Simulation summary

OH-terminated amorphous HfO2 (6.7 OH nm⁻²), reaction Hf(MeCp)2Me2 → Hf(MeCp)2Me* + Me* (Hf(MeCp)2Me2 = dimethylbis(methylcyclopentadienyl)hafnium), lateral cell area: 1.19 nm²
functional: HSE06-D3(BJ)//r2SCAN+rVV10
remark: r2SCAN+rVV10 missed its lab check on barriers; a lower path may exist; crowded by its periodic images; one patch of a glass that a learned potential made; other bonds change too
activation barrier from the adsorbed state: 1.56 eV

the (02-21) twin boundary in corundum Al2O3
functional: PBEsol
remark: from thin grains and few k-points, so it can be tenths of an eV off
highest occupied level vs. bulk VBM: 0.30 eV
lowest unoccupied level with respect to the bulk conduction band bottom: -0.79 eV

Ir(111) substrate with a pseudomorphic Au coating
functional: RPBE
remark: the same calculation in r2SCAN+rVV10 missed its lab check on wetting
incremental formation energy per atom of layer 1 vs. unstrained bulk metal (negative values indicate wetting): -0.23 eV
differential formation energy per atom of monolayer 2 (reference: unstrained bulk metal): 0.04 eV
differential formation energy per atom of monolayer 3 (reference: unstrained bulk metal): 0.11 eV
γ(1 ML/substrate) − γ(bare substrate), with μ_metal = E_bulk: -0.58 J m-2
adsorption energy per atom of the first monolayer, free-atom reference (positive = exothermic): 2.69 eV
energy per film atom to move the first monolayer from on top of the substrate to just below its top layer: 1.07 eV

an isolated pair of neutral B and Br atoms, lowest electronic state found, relative to the separate atoms
functional: scalar-relativistic Hartree-Fock
remark: not checked against measurements
interatomic potential energy U(r) at r = 1.5 Å: -0.382 eV
interatomic potential energy U(r) at r = 1.6 Å: -1.815 eV